formula	symmetry	method	net spin moment [μB per atom]
BiIn₂	P6₃/mmc, No. 194	r2SCAN+rVV10	0.0
PtCs₃F	Pm3̄m, No. 221	r2SCAN+rVV10	0.0
BiTeO₃F	P2₁/m, No. 11	DFT (r2SCAN)	0.0
HgMg₃Ca₄	Im3̄m, No. 229	DFT (r2SCAN)	0.0
CoNi₃O₄	Cmmm, No. 65	r2SCAN+U	0.1
TlPdBa₂	P3̄m1, No. 164	DFT (r2SCAN)	0.0
Sr2ThMn2As4	C2/m	DFT (r2SCAN)	0.0
AgLa₃GeO₇	P6₃, No. 173	DFT (r2SCAN)	0.0
Al₅Pt₄Si₃	P4̄2m, No. 111	DFT (PBEsol)	0.0
InAuY	P6̄2m, No. 189	DFT (r2SCAN)	0.0
KPt3AlSi	P-6m2	DFT (PBE)	0.0
potassium telluride (K₂Te)	P6̄2m, No. 189	r2SCAN+rVV10	0.0
SrWO2N	Pmma	DFT (r2SCAN)	0.0
barium gallate (BaGa₂O₄)	I4̄, No. 82	DFT (r2SCAN)	0.0
Ca₂H₂O	P3̄m1, No. 164	DFT (r2SCAN)	0.0
BiAg₂Cs	R3̄m, No. 166	DFT (r2SCAN)	0.0